formula; space group; case; method; remark; result
intermediate minimum on the potential energy surface for the gas-phase oxidative addition Rh(CH2CHCH2)(CO)2 + H2 → RhH2(CH2CHCH2)(CO)2; -; spin multiplicity 1, containing both the breaking and the forming bonds; ωB97X-D3(BJ); -; "length of the hydrogen–hydrogen bond that breaks during the reaction 0.87 Å; Mayer BO for the H-H bond that undergoes cleavage 0.64; internuclear distance R(Rh–H) for the shorter bond formed on going from reactants to products 1.76 Å; Mayer bond order of the shorter Rh-H bond formed in the reaction 0.35; r(Rh–H) for the longer of the bonds formed in the reaction 1.77 Å; Rh-H Mayer index, longer of the reaction's new bonds 0.33"
(110) surface of molybdenum with a 2×1 superstructure of oxygen in threefold hollows at half-monolayer coverage; -; "C atom (in CH3AlCl; bonded to 3 H and Al) of reacted AlMe2Cl (split into CH3AlCl (on Mo and O) and CH3 (on Mo)), surface coverage 0.89 nm⁻²"; PBEsol ΔSCF on r2SCAN+rVV10 geometries; "its lab check passed, but had no case like this; other products may be lower; the hole is probably overscreened in this small cell"; BE(C 1s) relative to the Fermi edge with single-line experimental calibration 284.11 eV
gaseous AlOBr; -; name: bromooxoaluminium; ωB97M-V without VV10//ωB97X-D3(BJ); not checked against measurements; average static electronic dipole polarizability 7.65 Å^3
polar o-phase (Pca21) HfO2 (001) film with 6 layers of metal ions and vacuum on both sides; -; polar axis [001], O → N on the + face and O → F on the − face, 1 each per 26 Å²; r2SCAN+rVV10; not checked against measurements; "γ_surf (mean of both faces, relative to the crystal and free HF and NH3 and H2O at 0 K) 2.66 J/m²; energy relative to the bulk monoclinic (P21/c) phase and free HF and NH3 and H2O at 0 K 770.9 meV per cation; energy of the parent bulk crystal relative to the bulk monoclinic (P21/c) phase 44.8 meV per cation; difference in vacuum energy level, positively poled face minus negatively poled face -0.35 eV"
Ne–Hg pair (neutral atoms, isolated); -; lowest-lying state found, central collision (b = 0), energy in the centre-of-mass frame; scalar-relativistic CCSD(T); not checked against measurements; "classical turning point at 1000 eV 0.534 Å; classical turning point at 3000 eV 0.3641 Å"
zinc-blende aluminium phosphide; F-43m; Cl-for-P substitution (Cl_P), q = +2, no scattering by free electrons or holes; PBEsol (partly with r2SCAN force constants) + T-matrix and Boltzmann transport; "the same calculation in r2SCAN missed its lab check on dopants that give free carriers; the defect's scattering is probably a little low"; "κ_ph (T = 300 K, n_def = 1 × 10¹⁷ cm⁻³) 82.4 W/(m K); lattice thermal conductivity at 300 K for a defect concentration of 1 × 10¹⁸ cm⁻³ 80.6 W/(m K); κ_L at 300 K with 1 × 10¹⁹ defects/cm³ 70.2 W/(m K); lattice thermal conductivity (LTC) with 1 × 10^20 defects/cm^3 at T = 300 K 43.7 W/(m K); κ_lat(300 K) at a defect concentration of 1×10²¹ cm⁻³ 17.1 W/(m K)"
β-silicon nitride; -; vacancy–H defect pair (V_Si–H_i), charge state -3, Cs symmetry; PBEsol at r2SCAN's lattice; -; "bond length r(H–N) in the defect centre 1.046 Å; d(H···N) from the defect H to the closest acceptor it faces 2.141 Å"
W(NtBu)2(NMe2)2 adsorbed on bare Ir(111); -; coverage 0.63 per nm², intact; rev-vdW-DF2; -; closest bonding distance of adsorbate W to surface Ir 2.63 Å
Cl atom transfer from adsorbed SiCl3I to the Si-terminated (112) surface of tetragonal WSi2, leaving SiCl2I*; -; -; harmonic transition-state theory on r2SCAN+rVV10//rev-vdW-DF2; the same calculation in rev-vdW-DF2 missed its lab check on barriers; "log10 k_f(200 °C) in s⁻¹ 5.2; log10 k_f(300 °C) in s⁻¹ 6.7; log10 k_f(400 °C) in s⁻¹ 7.7; 300 °C reverse rate constant per site at unit coverages, log10(k/s⁻¹) -8.4; common logarithm of the reaction probability per molecule striking the surface from the gas at 300 °C -5.7"
perovskite (SrTiO3)_4 cell with 1 O missing and Na occupying 2 of the Sr positions; -; stress-free monoclinic Cm phase, most stable ordering found, pseudocubic frame with a ≤ b ≤ c; r2SCAN+rVV10; "this method missed its lab check; omits the quantum motion that keeps real SrTiO3 non-polar"; "soft-mode wavenumber along a 119 cm^-1; soft TO mode frequency for E ∥ b 194 cm^-1; frequency of the c-polarised soft phonon 332 cm^-1; Δε_soft/ε_ion along a 0.26; b-axis soft-mode contribution normalized to the b-axis ionic dielectric constant 0.12; relative weight of the soft mode in the phonon part of the permittivity (E ∥ c) 0.12"
RhZn; Pm-3m; -; PBEsol; not checked against measurements; ρλ at constant λ 7.20 ×10⁻¹⁶ Ω m²
H-covered AlN(0001); -; "reaction GeH4(g) + H* → GeH3* + H2(g) (exchange with a surface group; the molecule's H atom bonds to the surface group's H atom, and the rest of the molecule stays on the surface) at a surface Al atom, H on three top atoms in four, 1.00 nm² cell"; rev-vdW-DF2//r2SCAN+rVV10; not checked against measurements; "reactant adsorption energy (negative if bound) -0.89 eV; energy of the separated products relative to the separated reactants -0.77 eV; reaction energy ΔE, separated reactants → adsorbed products (before desorption) -1.11 eV; desorption energy of the gaseous product 0.33 eV"
rutile SnO2; P42/mnm; N on O's site next to Sb on Sn's site, charge 0, atom: O with 1 Sb at 2.03 Å and 2 Sn at 2.10 to 2.11 Å, 2.0 Å from the defect; PBEsol ΔSCF on r2SCAN geometries; such values missed their lab check; O 1s binding energy shift with respect to the pristine bulk 0.29 eV
metal-insulator-metal stack (amorphous Al2O3, Mo(110) electrodes, O excess of 6.2 atoms/nm²); -; "Mo atom (bonded to 1 H at 1.89 Å, 1 O at 2.14 Å and 6 Mo at 2.61 to 3.21 Å; bonded to the added H; in the electrode's outer plane) at interstitial H (1.1 Å outside the electrode's outer plane) in a stack"; PBEsol ΔSCF on r2SCAN geometries; "atoms' shifts narrowly missed their lab check; one small model of the interface; the stack has a lower, rebuilt form"; "Mo 3d binding energy shift with respect to the same atom without the defect 0.10 eV; Mo 3d chemical shift due to initial-state effects, relative to the same atom in the defect-free system 0.07 eV; final-state contribution to the Mo 3d core-level shift relative to the same atom without the defect 0.03 eV"
gas-phase reaction HfI4 + Si(CH3)(OSiH3)3 → Hf(CH3)I3 + SiI(OSiH3)3; -; "second reactant: a molecular model of a methyl; surface modeled: a low-k organosilicate"; transition-state theory with Eckart tunneling on ωB97M-V//ωB97X-D3(BJ); "not checked against measurements; another of the model's groups binds in the highest saddle, which may lie too low"; "log10 of the high-pressure-limit rate constant (cm³ molecule⁻¹ s⁻¹) at 100 °C -35.4; log10 of the high-pressure-limit rate constant (cm³ molecule⁻¹ s⁻¹) at 200 °C -31.4; log10 of the high-pressure-limit rate constant (cm³ molecule⁻¹ s⁻¹) at 300 °C -28.8; log10 of the high-pressure-limit rate constant (cm³ molecule⁻¹ s⁻¹) at 400 °C -26.9"
gaseous GeCl3(NEt2); -; name: trichloro(diethylamino)germane; ωB97X-D3(BJ); -; vibrational zero-point energy 3.951 eV
aqueous cleavage of the Si-O bond of Si(CH2Cl)(OH)2-OSiH3 (a cluster model of a low-k film or a silane's monolayer) by HF with H3O⁺; -; with 3 extra water molecules treated explicitly, 1 mol L⁻¹ preassembled etchant, via an associative pathway; ωB97M-V/C-PCM//B3LYP-D4; this method missed its lab check; Gibbs free energy of the product complex relative to the separated reactants at 25 °C 7.7 kJ/mol
decomposition step of surface-bound cyclic CCHCHCHCHCH to cyclic CCCHCHCHCH plus adsorbed H on Rh(211); -; -; r2SCAN+rVV10//rev-vdW-DF2; "not checked against measurements; the slab's lower magnetic state isn't used"; reaction energy with each species adsorbed separately 0.21 eV
clean platinum (111) surface; -; ordered monolayer of the thiol C4H10S (R-SH → RS* + ½ H2, R = butyl), packing density 4.28 molecules/nm², 2 per supercell; rev-vdW-DF2; "this kind of calculation missed its lab check; such changes were mostly too negative"; Φ_coated − Φ_uncoated -2.24 eV
boron nitride (BN); F-43m; As-for-N substitution (As_N); HSE06; -; q_min (lowest stable charge state) 0.00 e
TiN(111), with a full layer of O in the places of the next N, and H on one O in three; -; MoCl5 adsorbed, 0.93 nm² cell; transition-state theory on optB88-vdW//r2SCAN+rVV10; "not checked against measurements; includes a rearrangement of the surface"; "molecular desorption activation energy from the local Arrhenius slope at 250 °C 2.00 eV; decadic logarithm of the molecular desorption rate constant in s⁻¹ at 150 °C -6.0; decadic logarithm of the molecular desorption rate constant in s⁻¹ at 250 °C -1.4; decadic logarithm of the molecular desorption rate constant in s⁻¹ at 350 °C 1.6; decadic logarithm of the molecular desorption rate constant in s⁻¹ at 450 °C 3.9"
polar orthorhombic (Pca21) Hf0.5Zr0.5O2 with Sr on 6.25% of the cation sites and compensating vacancies on 3.12% of the O sites; -; (111) film at 0% biaxial strain, one quasi-random Hf15Zr15Sr2O62 cell, single domain, axis 1 the long one and 3 along the polarization as counted from fluorite; r2SCAN; not checked against measurements; "elastic tensor component C11 338 GPa; elastic tensor component C22 348 GPa; elastic tensor component C33 356 GPa; elastic tensor component C23 115 GPa; elastic tensor component C13 105 GPa; elastic tensor component C12 130 GPa"
a-TiO2 (4.1 OH/nm²); -; "reaction O-H* + HfCl4 → O-HfCl3* + HCl at a full inhibitor layer of pyridine (bound by pyridine + H* → C5H6N*; 1.4 per nm²), lateral cell area: 1.46 nm²"; ωB97M-V//r2SCAN+rVV10; "not checked against measurements; includes a rearrangement of the surface; one patch of a glass that a learned potential made; the reference layer relaxed to a lower form"; reaction energy between isolated reactants and isolated products -0.48 eV
alpha-aluminium oxide; R-3c; Se-for-O substitution (Se_O), total magnetization (μB): 0 for q = +6, 1 for q = +5; DD-r2SCAN; "it has rearranged away from the named sites; an unsure charge correction"; "(6+/5+) thermodynamic transition level above the valence band edge 1.00 eV; (6+/5+) thermodynamic transition level below the conduction band edge 9.15 eV"
InP (F-43m) with Mg replacing 3.7% of the In atoms (7.3×10²⁰ cm⁻³); -; periodic doping, neutral charge state, lattice vectors held at pristine r2SCAN+rVV10 values, SOC off; TASK on r2SCAN geometries; the same calculation in HSE06 missed its lab check; calculated Δ(E_C − E_V) on doping for the host-like band edges 0.044 eV
amorphous In-Ga-Zn oxide (In:Ga:Zn = 3:1:2); -; "O atom (bonded to 2 In and 1 Ga; 3.96 Å from the defect) at an O vacancy holding one H (charge +1; as H on metal; the missing O was bonded to 2 In and 1 Ga; nearest metals Ga at 1.8 Å, In at 2.2 Å, In at 2.4 Å, Ga at 3.4 Å and Zn at 3.5 Å)"; HSE06 on r2SCAN geometries; "such values missed their lab check; a learned potential made the glass; the sign means little, as η is near 1"; ¹⁷O quadrupolar coupling constant C_Q -5.53 MHz
CH2(ads) → CH(ads) + H(ads) on CoSi(100) with mixed Co/Si termination; -; -; r2SCAN+rVV10//rev-vdW-DF2; "the same calculation in rev-vdW-DF2 missed its lab check; the slab's lower magnetic state isn't used"; forward barrier E_a,fwd, referenced to the adsorbed reactant 0.60 eV
the gas-phase dissociation SbH2Et⁻ → SbHEt + H⁻; -; -; ωB97M-V//ωB97X-D3(BJ); "not checked against measurements; the ion is at best metastable"; dissociation energy D_0 1.31 eV
the aqueous cleavage of the Si-H bond of SiH(SiH3)2-H (a cluster model of silicon) by F⁻; -; 3 further explicit waters, etchant at 1 mol/L, associative path; DLPNO-CCSD(T)/CBS//B3LYP-D4 plus ωB97M-V/SMD solvation; "this method missed its lab check; the change with temperature is unreliable"; lg(k/s⁻¹) per bond from Eyring theory at 80 °C and c(etchant) = 1 mol/L -7.5
amorphous InGaZnO4; -; "Zn atom (bonded to 4 O and 1 H; to 4 O without the defect; 1.83 Å from the defect) at interstitial H (charge -1; as H on metal; nearest metals Ga at 1.6 Å, Zn at 1.8 Å, Ga at 2.9 Å, In at 3.0 Å and Ga at 3.2 Å)"; HSE06 on r2SCAN geometries; "such values missed their lab check; a learned potential made the glass; usually not the lowest form at this charge; the sign means little, as η is near 1"; nuclear quadrupole coupling constant C_Q of ⁶⁷Zn -20.1 MHz
zinc-blende gallium(III) arsenide; -; B–H defect pair (B_Ga–H_i), charge 0, C3v symmetry, atom: the defect's B, with 1 H and 3 As as neighbours; r2SCAN; -; "highest local vibrational mode (LVM) frequency with only this atom allowed to move 719 cm^-1; middle principal Einstein frequency of the atom with the rest of the lattice held fixed 521 cm^-1; single-atom vibrational frequency in the softest direction with all other atoms frozen 520 cm^-1"
Si3N4 on the polar faces of Al0.25Ga0.75N; -; "N atom (bonded to 1 H at 1.02 Å and 2 Si at 1.77 to 1.80 Å; 1.8 Å into the amorphous Si3N4 from the interface at the N face (000-1) of Al0.25Ga0.75N) in a stack"; HSE06 ΔSCF; "atoms' shifts narrowly missed their lab check; one small model of the interface; includes this model's interface dipole"; N 1s chemical shift from the average binding energy in the bulk-like region of the Al0.25Ga0.75N 0.84 eV